nickel at a Σ5 (001) twist boundary in body-centered cubic molybdenum, substitutional at Mo site, 1.01 solute atoms/nm² / DFT (r2SCAN) / shortest Ni-Mo distance 2.49 Å / Bader charge of the Ni solute -0.64 e / expansion normal to the boundary, relative to the clean one -0.04 Å